{"compound": "Ti2MnCo3Sb3", "space_group": "Imm2", "method": "DFT (PBE)", "magnetic moment [μB/atom]": 0.33}